{"formula": "Sr2Ni4Mg3Zn3", "sg": "Cmmm", "xc": "AM05", "remark": "doubtful: it includes the strain energy of another functional's geometry", "ΔE_mix vs. P6/mmm SrNi2Zn3 and P6/mmm SrNi2Mg3 [meV per atom]": 13.12}
{"formula": "Sr2Ni4Mg5Zn", "sg": "Cmmm", "xc": "DFT (r2SCAN)", "remark": "doubtful: the cell and its end members may not have kept one structure", "ΔE_mix vs. P6/mmm SrNi2Zn3 and P6/mmm SrNi2Mg3 [meV per atom]": -0.889}